First-principles data

compound & symmetry & case & functional & remark & result & measured \\
\hline
trigonal kalsilite (KAlSiO₄) & - & - & AM05 & - & theoretical Eg^dir 4.644 eV & - \\
LiCuS & No. 216 & under an applied pressure of 8 GPa & GW (G0W0 from PBE) & - & theoretical bandgap energy 1.8 eV & LiCuS (phase not stated): optical gap = 2.0 eV (indirect transition assumed, sputtered film, optical transmission and reflection) \\
ZnPbCl₆ & - & two-dimensional crystal & HSE06@PBE & - & VBM depth below vacuum 9.0 eV & - \\
Cu₂CdSnO₄ & No. 12 & - & DFT-PBEsol & without LO-TO splitting & maximum zone-center phonon frequency (no LO-TO splitting) 651 1/cm & - \\
BiIn₂SbTe₆ & No. 160 & (001)-plane biaxial strain: +2% & PBE+D3(BJ) & - & unit-cell parameter a 4.397 Å; c lattice constant 56.96 Å; density 6.927 g/cm³; mean nearest-neighbour (NN) spacing 3.015 Å; shortest In–neighbor distance in the first coordination shell 2.931 Å; longest In bond length in the first coordination shell 3.139 Å & - \\
NbC & No. 187 & - & DFT-PBE & - & density of states N(E) averaged over approximately EF ± 0.2 eV 0.797 states/eV per atom; average Fermi velocity 3.738 10⁵ m/s & - \\
InSbTe₃ & - & two-dimensional crystal, isotropic in-plane strain of +1.5% & DFT-PBE & - & work function 5.1 eV & - \\
AlB2-type YB2 & P6/mmm & - & PET-OMAD-S (machine-learned potential) & - & bulk modulus K 154 GPa & - \\
Cs2CuAsBr6 & Fm-3m & - & DFT-PBE & - & heat of formation -1.0 eV/atom & - \\
RuAl & No. 187 & lattice fixed to that of RuIr & DFT-PBE & without LO-TO splitting & maximum zone-center phonon frequency (no LO-TO splitting) 301 1/cm & - \\
Hg₄Se₃S & No. 215 & - & rev-vdW-DF2 & without LO-TO splitting & maximum zone-center phonon frequency (no LO-TO splitting) 225 1/cm & - \\
Na₂Ge₂Se₅ & No. 63 & - & DFT-HSE06 & - & theoretical Eg^dir 2.696 eV & - \\
MnCoGa₂ & No. 139 & under uniaxial strain of -1.5% in the [001] direction & DFT-PBEsol & - & density of states N(E) averaged over approximately EF ± 0.4 eV 0.685 states/eV per atom; max. atomic spin moment ms 2.518 Bohr magnetons; strain-induced change in total energy 0.752 meV atom⁻¹; σ_uniaxial (tensile > 0) -1.046 GPa & - \\
Sn2SSe & - & sheet, +1.2% uniaxial strain along a shortest lattice vector & SCAN & doubtful & electron affinity 3.3 eV & - \\
HfZr2VS8 & Amm2 & - & r²SCAN+rVV10 & doubtful: it includes the strain energy of another functional's geometry & heat of formation -1.5 eV/atom & - \\
zinc blende SnC & - & under uniaxial strain of -0.8% in the [110] direction & BLYP & - & strain-induced change in total energy 0.664 meV atom⁻¹; σ_uniaxial (tensile > 0) -1.511 GPa & - \\